Computed values

Calculations on Mn diffusion in bulk Ru with r2SCAN (remark: this method missed its lab check) yield an Arrhenius activation energy for diffusion, including any point-defect formation term of 4.98 eV.